Calculated properties

Task: estimate the r2SCAN result for sulfur incorporated on the oxygen sublattice (S_O) in monoclinic hafnium(IV) oxide (P21/c) (O site with 3 Hf ligands, mean bond length 2.08 Å, net spin moment 1 μB when the charge is +5 and 0 μB when it is +4) (remark: it has rearranged away from the named sites; one charge is never the lowest (negative U); the same atoms are lower as another defect; an unsure charge correction; one charge would lose its carrier to a band; the host also self-traps holes; from an extrapolated curve; such barriers missed their lab check, and real ones can be far lower).
Answer: E_b (Marcus), hole capture, q = +4 0.46 eV

Task: estimate the HSE06 result for a platinum–sodium defect pair (Pt_Si–Na_i) in diamond cubic elemental silicon (net spin moment: 0 μB for charge +1, 1 μB for charge 0) (remark: the spin is unsure; other motions may carry the capture; the carrier changes its orbital on the way; such barriers missed their lab check, and real ones can be far lower).
Answer: E_b (Marcus), hole capture, q = 0 0.24 eV

Task: estimate the DD-r²SCAN result for the gallium vacancy (V_Ga) in α-gallium mononitride (net spin moment: 3 μB for charge 0, 2 μB for charge -1) (remark: the spin is unsure; the carrier changes its orbital on the way; the carrier moves to other atoms on the way, and a lower barrier may exist; such barriers missed their lab check, and real ones can be far lower).
Answer: E_b (Marcus), hole capture, q = -1 0.64 eV

Q: What does r2SCAN give for nitrogen on the silicon site (N_Si) in β-trisilicon tetranitride (P63/m) (total spin moment of 1 μB in the 0 charge state and 0 μB in the -1 charge state, with a metastable structure in the 0 charge state) (remark: such barriers missed their lab check, and real ones can be far lower)?
A: The E_b (Marcus), hole capture, q = -1 is 0.05 eV.